Formula  System  Method  Remark  E_b (>0 bound) vs. interstitial H at 5.8 Å in Al0.25Ga0.75N, E_F = E_VBM(Al0.25Ga0.75N) [eV]  Binding energy (positive if bound) relative to interstitial H 5.8 Å into the Al0.25Ga0.75N, Fermi level at mid-gap of Al0.25Ga0.75N [eV]  Binding energy (bound if positive) versus interstitial H at a depth of 5.8 Å in Al0.25Ga0.75N, Fermi energy at the CBM of Al0.25Ga0.75N [eV]
interfacial N dangling bond backed by two Ga and one Al, with H added, in Si3N4 on the polar faces of Al0.25Ga0.75N  interface 2 (Si3N4 on N-polar Al0.25Ga0.75N(000-1)), 1.1 Å into the Al0.25Ga0.75N  HSE06 hybrid DFT  one site in one model; a lower structure may be missing; not checked against measurements  0.85  2.37  1.44